DFT results

SrAu2Ga5 (Immm) / r2SCAN / bare intraband plasma frequency ħω_p 5.20 eV / lowest bare plasma energy over all polarisations 4.62 eV / ħω of the lowest plasmon 12.91 eV / plasmonic FOM (−Re ε/Im ε) at 633 nm 0.43 / solar absorptance at zero transmittance 31 % / daylight transmission at 10 nm thickness 17 %
BiNi2FeO6 (R3) / r2SCAN+U / rate of change of the band gap with pressure 5.2 meV/GPa / calculated band gap volume deformation potential -0.93 eV / calculated slope of the minimum direct gap vs. ln(V/V_0) -1.02 eV / log-log slope of magnetic moment versus volume 0.09 / bulk modulus B 179 GPa
Sc2Fe2Ge2C (C2/m) / r2SCAN / number of electrons in occupied 4p states per Ge atom 3.2 / centre of gravity of the occupied Ge 4p states with respect to the Fermi energy -3.37 eV / number of electrons in occupied 2p states per C atom 3.5 / centre of gravity of the occupied C 2p states with respect to the Fermi energy -3.68 eV
PdGa3Sn (P21/m) / r2SCAN / hyperbolic bandwidth 0.00 eV / mean interband ε″ (800–2500 nm) 71
La3RuAu2 (Cmmm) / r2SCAN / number of electrons in occupied 5d states per La atom 2.2 / centre of gravity of the occupied La 5d states with respect to the Fermi energy -2.38 eV / number of electrons in occupied 4f states per La atom 0.2 / centre of gravity of the occupied La 4f states with respect to the Fermi energy -1.90 eV / number of electrons in occupied 4d states per Ru atom 7.4 / centre of gravity of the occupied Ru 4d states with respect to the Fermi energy -1.74 eV
YPt2B (P6222) / r2SCAN / average net Bader charge per Y atom 1.86 e / average net Bader charge per Pt atom -1.07 e / average net Bader charge per B atom 0.29 e
Sc5BeAl4 (P4/mmm) / r2SCAN / interband imaginary permittivity ε″ at 3 eV 14 / interband imaginary permittivity ε″ at 5 eV 6.4
LaRhPd2Ga4 (R-3m) / r2SCAN / shortest Pd–Ga bond length 2.60 angstrom / shortest Rh–Ga bond length 2.61 angstrom / shortest La–Ga bond length 3.13 angstrom
TaRuIrGa (I-4m2) / r2SCAN / C11 366 GPa / C12 219 GPa / C13 207 GPa / C33 401 GPa / C44 118 GPa / C66 176 GPa
ZnGaAlSe4 (I-4) / r2SCAN / C16 -0.1 GPa
HfTiSbAs (P-6m2), 121Sb Mössbauer spectroscopy / r2SCAN / average isomer shift relative to InSb 1.40 mm/s
ZrTi2Co (Pnma) / r2SCAN / calculated bandgap 0.0 eV
YIrAl (Pbcm) / r2SCAN / density of electronic states at ε_F 0.57 per eV per atom
BaCeBeSe4 (P21/m) / r2SCAN+rVV10 / density of electronic states at ε_F 0.39 per eV per atom
lead sulfide (Cmcm) / GW (G0W0 from r2SCAN) / calculated bandgap 1.8 eV; vs measured: PbS (Fm-3m): band gap = 0.41 eV (direct)
MgGa2 (P6/mmm) / r2SCAN / CIE L* 95 / CIE a* 1 / CIELAB yellow-blue coordinate b* 3 / chroma in the CIE L*a*b* colour space 3
Ba2Mg3ZnSn4 (P-4m2) / r2SCAN / formation energy per atom -0.5 eV atom⁻¹
YZn3Ga (I4mm) / r2SCAN / interband imaginary permittivity ε″ at 3 eV 14 / interband imaginary permittivity ε″ at 5 eV 8.3
vanadium dioxyfluoride (P1) / r2SCAN / calculated bandgap 1.9 eV
Ce2Ge3O9 (P-1) / r2SCAN+U / E_VBM − E_VBM(opposite spin) 2.66 eV / onset of opposite-spin states above the bottom of the conduction band 0.06 eV
TlReF6 (C2/m) / HSE06 / calculated bandgap 1.8 eV
Sc3Pd4Ga (P4/mmm) / r2SCAN / ρ × λ (worst axis) 12.5 ×10⁻¹⁶ Ω m²
FeInUS3 (Cmcm) / r2SCAN / average net Bader charge per Fe atom 0.81 e / average net Bader charge per In atom 0.72 e / average net Bader charge per U atom 1.92 e / average net Bader charge per S atom -1.15 e
(CH3NH3)2AgRuCl6 (P-1) / r2SCAN+rVV10 / energy separation to the next valence band of the same spin 0.05 eV